Calculated properties

Formula	Space group	System	Method	Remark	Result
bare silicon (001) wafer surface, 2×1 reconstructed	-	reaction AsH2C(CH3)3(g) → AsHC(CH3)3* + H* (dissociative adsorption) at neighbouring atoms of two dimers in one row (bare Si and bare Si), 2.36 nm² surface cell	transition-state theory on r2SCAN+rVV10	this method missed its lab check on barriers; the path was followed in a higher electronic state	lg(k/s⁻¹), adsorbed state → TS, at 400 °C 10.3; lg(k/s⁻¹), adsorbed state → TS, at 600 °C 10.9; lg(k/s⁻¹), adsorbed state → TS, at 800 °C 11.3
hexagonal Co (cobalt)	P63/mmc, hexagonal	under equibiaxial tensile strain in the (0001) plane, relaxed along the normal	RPBE	-	average in-plane true stress at 12% biaxial strain 21.8 GPa; average in-plane true stress at 14% biaxial strain 21.3 GPa; average in-plane true stress at 16% biaxial strain 20.2 GPa
Nb on Sn's site in free-standing monolayer 1T-SnS2	-	-	dielectric-dependent range-separated hybrid r2SCAN	-	highest thermodynamically stable charge state 1 e; minimum stable charge state -1 e
Si_Mo-V_S defect pair in a free-standing 2H-MoS2 monolayer	-	-	r2SCAN+rVV10	not checked against measurements	binding energy for neutral pair from neutral constituents (positive means attraction) 1.94 eV
cubic scandium(III) oxide	Ia-3, cubic	tungsten substituting for scandium, Wyckoff 8a site with 6 O neighbours, mean distance 2.12 Å, under the most favourable growth conditions, Δμ_W = 0 eV and Δμ_Sc = -4.76 eV relative to the elemental phases	r2SCAN with HSE06 band edges	the defect may not keep this charge in a larger cell; not checked against measurements	E_form at the VBM (q = -3) 18.30 eV
amorphous Ga-Zn mixed oxide with a molar Ga-to-Zn ratio of 1:5	-	Zn atom (bonded to 4 O; 3.34 Å from the defect) at interstitial H (charge +1; as a hydroxyl; nearest metals Zn at 2.5 Å, Zn at 2.6 Å, Zn at 2.6 Å, Zn at 2.7 Å and Zn at 2.7 Å)	DFT-r2SCAN	such values missed their lab check; a learned potential made the glass; includes a lasting rearrangement of the glass; the sign means little, as η is near 1	⁶⁷Zn NMR quadrupolar coupling parameter C_Q -17.6 MHz; electric field gradient asymmetry parameter 0.93
adsorbate-free W(110)	-	C atom (bonded to H and 2 C, and to 3 W of the surface) of intact adsorbed Pt(MeCp)Me3, adsorption density 0.88 nm⁻²	r2SCAN on r2SCAN+rVV10 geometries	partly dissociated, with a bond stretched by over 18%; at best metastable, as a reacted form is lower	ground-state Bader charge of C -0.45 e; Bader charge of C with the core hole (hole charge included) -1.19 e; ΔN_Bader of the adsorbate (core-hole state minus ground state, overestimates charge transfer) 0.82
GaSb (space group F-43m) doped with 2.7×10²⁰ cm⁻³ C occupying 1.56% of the Ga sublattice	-	periodically repeated neutral impurities, r2SCAN+rVV10 lattice of the pure host	DFT-r2SCAN	-	average relative lattice constant change expected on relaxing the supercell -0.206 %; (Δa/a)/N_dopant -7.52 Å^3
a shorted capacitor of polar (Pca21) ZrO2 (001) between W(110) electrodes	-	8 cation planes thick, bcc W strained to fit the film, abrupt single-domain model, polarization counted from cubic fluorite, with 1/2 O removed and 1/2 F added for each outermost cation at its top interface, polarized away from the top interface, planes counted from the interface that the polarization points away from	r2SCAN+rVV10	not checked against measurements	out-of-plane polar cation–anion displacement in cation layer 2 0.30 Å; out-of-plane polar cation–anion displacement in cation layer 3 0.31 Å; out-of-plane polar cation–anion displacement in cation layer 4 0.31 Å; out-of-plane polar cation–anion displacement in cation layer 5 0.32 Å; out-of-plane polar cation–anion displacement in cation layer 6 0.32 Å; out-of-plane polar cation–anion displacement in cation layer 7 0.32 Å
monoclinic Al7BN8	Cm, monoclinic	zinc at an interstitial site, ordered alloy	DFT-r2SCAN	this charge state isn't settled	zinc Bader net charge at a total defect charge of -1 0.72 e; zinc Bader net charge at a total defect charge of -2 0.42 e
a-SiOC (9 at.% C, H-free, Si42C10O64 supercell)	-	reaction Si-O + HBr → Si-Br + H-O of one molecule with one Si-O bond, minimum encountered when sampling such bonds	rev-vdW-DF2 on r2SCAN+rVV10 geometries	barely checked against measurements; the glass is a bond-switching model; probably about 0.2 eV too low, to judge by coupled cluster on molecules	reaction barrier measured from the free molecule and the empty glass -0.01 eV
In-Ga-Zn oxide (amorphous, 1:1:2 metal atomic ratio)	-	Zn atom (bonded to 4 O; 2.74 Å from the defect) at an O vacancy holding two H (charge 0; as two H on metals; the missing O was bonded to 2 In and 2 Zn; nearest metals Zn at 1.8 Å, In at 2.2 Å, In at 2.4 Å, Zn at 2.6 Å and Ga at 3.3 Å)	DFT-r2SCAN	such values missed their lab check; a learned potential made the glass; the sign means little, as η is near 1	⁶⁷Zn NMR quadrupolar coupling parameter C_Q 23.1 MHz; electric field gradient asymmetry parameter 0.96
tetragonal perovskite barium titanium oxide	-	calcium substituting for titanium	DD-RSH-CAM	the perfect host is probably unstable at 0 K; a charge may not be stable	emission FWHM at 300 K for electron capture in charge state -1 0.68 eV
hexagonal Pd2Si (palladium silicide)	P-62m, hexagonal	helium at an interstitial site, p(He) = 1 bar, compound formation neglected	RPBE on rescaled r2SCAN geometries	not checked against measurements	base-10 logarithm of the solid solubility of helium at 100 °C in atoms per matrix atom -37.6; base-10 logarithm of the solid solubility of helium at 400 °C in atoms per matrix atom -23.8; base-10 logarithm of the solid solubility of helium at 800 °C in atoms per matrix atom -17.4
shorted FeCAP made of (111)-oriented Pca21 Hf0.5Zr0.5O2 and Ru(0001) electrodes	-	6 cation planes thick, ordered alloy, hcp Ru strained to fit the film, abrupt single-domain model, polarization counted from cubic fluorite, with Hf in place of all the outermost cations at its top interface, polarized away from the top interface	PBEsol on r2SCAN+rVV10 geometries	not checked against measurements	through-thickness electric field in the film (positive along P, negative against it) 1.8 MV/cm
β-ZrF4(100)	-	reaction Zr(CH3COO)4* → Zr vacancy + Zr(CH3COO)4(g) at a top Zr atom (originally bonded to 6 F), 1.54 nm² cell	r2SCAN+rVV10	not checked against measurements; a state may be metastable	energy required for desorption of the etch product 4.45 eV
interstitial O2 in a-InGaZnO with In:Ga:Zn = 3:1:2	-	at a site beside a void where it rests at charge 0 as a triplet O2 molecule, O–Zn bonds of 2.27 Å and 2.13 Å, Fermi level at the conduction band minimum, against O2 gas	HISS	a learned potential made the glass; not checked against measurements, and a related check on crystals missed; without dispersion; one site in one model; includes a lasting rearrangement of the glass	defect formation energy, q = -1 -0.13 eV; defect formation energy, q = -2 -0.81 eV
SiO2/Si0.75Ge0.25(110) strained to Si	-	added Cl atom (bonded to 1 Si at 2.00 Å; 4.9 Å into the amorphous SiO2 from the interface) at a Si dangling bond (backed by three O) with added Cl (charge 0; 4.6 Å into the amorphous SiO2 from the interface) in a stack	r2SCAN ΔSCF on HSE06 geometries	atoms' shifts narrowly missed their lab check; one small model of the interface	Cl 2p3/2 core-level energy below the Si0.75Ge0.25 valence band maximum, with one-point calibration to experiment 199.71 eV
reaction 2 Ni(CH2CHCH2)Cp(g) + 7 Al(C2H5)3(g) → Ni2Al3(s) + 2 Al(CH2CHCH2)(C2H5)2(g) + 2 AlCp(g) + 17 C2H4(g) + 17/2 H2(g)	-	-	optB88-vdW//rev-vdW-DF2	this method missed its lab check, putting depositions too far uphill	electronic reaction energy ΔE_r 12.19 eV; Gibbs reaction energy at 200 °C, all gases at 1 bar each -2.66 eV; Gibbs reaction energy at 300 °C, all gases at 1 bar each -5.26 eV; Gibbs reaction energy at 400 °C, all gases at 1 bar each -7.83 eV
pristine (110) surface of rutile TiO2	-	ordered monolayer of the carboxylic acid C8H8O2 (R-COOH → RCOO* + H*, R = benzyl, H* on a surface anion), areal density 5.23 nm⁻², 2-molecule supercell	r2SCAN+rVV10 on rev-vdW-DF2 geometries	not checked against measurements; sensitive to the slab's thickness; not every molecule is bonded to the surface; protons moved, so the layer isn't quite the equation's product	reaction energy per molecule relative to the uncoated surface and gas-phase molecules (negative = favorable) -1.74 eV
reaction SiH3Cl* → SiH2Cl* + H* on Si-terminated PtSi(011) (axes b < a < c) precovered with 3.8 CH2CHCH2 per nm²	-	surface cell area 1.58 nm²	RPBE//rev-vdW-DF2	-	E_TS − E(separately adsorbed products) 1.14 eV; transition-state energy relative to the gas-phase reactant 1.02 eV
a-HfO2/a-InGa3Zn2O8 stack	-	added F atom (bonded to 3 Hf at 2.20 to 2.31 Å; 2.1 Å into the amorphous HfO2 from the interface) at an O vacancy with added 2 F (charge +2; 1.5 Å into the amorphous HfO2 from the interface) in a stack	DFT-HSE06	one small model of the interface; includes a wider rearrangement of the stack	fluorine partial atomic charge (IAO scheme, ground state) -0.50 e
cubic ZrN (zirconium mononitride)	Fm-3m, cubic	rhodium diffusion by exchange with a vacancy, substitutional on the N site, paired with V_N	DFT-r2SCAN	this method missed its lab check	activation energy of diffusion at a fixed vacancy concentration 3.30 eV
amorphous phase of As2Se3	-	one CH4 molecule, most stable site in a single supercell, center 2.57 Å from the nearest unperturbed host atom, shortest guest–host distance d(H–Se) = 2.80 Å, static	r2SCAN+rVV10	a learned potential made the glass	harmonic vibrational frequency of the guest's 7th highest mode with the glass atoms frozen 1300 1/cm; harmonic vibrational frequency of the guest's 8th highest mode with the glass atoms frozen 1300 1/cm; harmonic vibrational frequency of the guest's 9th highest mode with the glass atoms frozen 1290 1/cm; harmonic vibrational frequency of the guest's 10th highest mode with the glass atoms frozen 270 1/cm; harmonic vibrational frequency of the guest's 11th highest mode with the glass atoms frozen 270 1/cm; harmonic vibrational frequency of the guest's 12th highest mode with the glass atoms frozen 180 1/cm
parallel bilayer of CdI2-type PbBr2 sliding from AbC AbC to AbC BcA stacking	-	stacking notation starts at the bottom, capitals mark anions	DFT (LDA)	not checked against measurements; the LDA lacks long-range dispersion	layer–layer binding energy E_b in the AbC AbC stacking 7.78 meV/Å²
the reaction MoO2F2* → MoO2F* + F* on Mo(110) precovered with 14.3 Zn per nm²	-	1.12 nm² cell	r2SCAN+rVV10//rev-vdW-DF2	the same calculation in rev-vdW-DF2 missed its lab check on clean surfaces' barriers	E_TS − E_IS, with the adsorbed reactant as initial state 0.60 eV; transition-state energy relative to the gas-phase reactant -1.07 eV; ΔE_TS relative to the clean surface (gas-phase reference for both) 3.03 eV
cubic ordered Mg0.125Zn0.875Se	F-43m, cubic	palladium at an interstitial site, ordered alloy	r2SCAN with HSE06 band edges	a lower state may be missing; such peaks were too low in GaN	vertical emission energy for radiative electron capture by the +1 state 1.22 eV
tetragonal NbAl3 (niobium trialuminide)	I4/mmm, tetragonal	gold diffusion by exchange with a vacancy, substitutional on the Al site, paired with V_Al	PBEsol on r2SCAN geometries	not checked against measurements	E_b(solute–vacancy), with E_b > 0 for attraction -0.15 eV
gas-phase protolysis Hf(N(CH3)2)4 + (CH3)2NNH2 → Hf(CH3N(CH3)NH)(N(CH3)2)3 + HN(CH3)2	-	-	ωB97M-V//ωB97X-D3(BJ)	-	ratio of the Eckart tunneling-corrected to the uncorrected rate constant for the highest TS at 100 °C 1; ratio of the Eckart tunneling-corrected to the uncorrected rate constant for the highest TS at 200 °C 1; ratio of the Eckart tunneling-corrected to the uncorrected rate constant for the highest TS at 300 °C 1; ratio of the Eckart tunneling-corrected to the uncorrected rate constant for the highest TS at 400 °C 1
4H-silicon carbide	-	scandium-scandium pair (Sc(Si)–Sc(Si)), both on k sites of Si, spin moment 1 μB in charge state -1 and 0 μB in charge state -2	DD-r2SCAN	the pair isn't bound at some charges; such values missed their lab check	Franck–Condon shift d_FC in charge state -1, from the geometry of charge state -2 0.35 eV; Huang–Rhys factor in charge state -1, starting from the geometry of charge state -2 5.5; ħω_eff, charge state q = -1, along the -1/-2 configuration coordinate 56 meV; Franck–Condon shift d_FC in charge state -2, from the geometry of charge state -1 0.39 eV; Huang–Rhys factor in charge state -2, starting from the geometry of charge state -1 5.8; ħω_eff, charge state q = -2, along the -1/-2 configuration coordinate 59 meV
In-Ga-Zn oxide (amorphous, 10:1:1 metal atomic ratio)	-	60 In atoms, defect-free quenched configuration #5	HSE06 on r2SCAN geometries	such values missed their lab check, which had only other elements; a learned potential made the glass	site-averaged absolute value of C_Q for ¹¹⁵In (all In sites) 208 MHz; mean absolute ¹¹⁵In quadrupolar coupling constant C_Q over the 31 sites coordinated by 5 O atoms 223 MHz; mean absolute ¹¹⁵In quadrupolar coupling constant C_Q over the 29 sites coordinated by 6 O atoms 192 MHz
[Ce(H3SiO4)(OH)(H2O)6]2+ cation in aqueous media	-	square antiprismatic, singlet, ligand bound by 1 O, protonated at O ×3; ligand, in any protonation state: silicate	ωB97M-V/SMD//B3LYP-D4 with 12 explicit outer waters	-	net IAO charge on the outer-sphere waters 0.61 e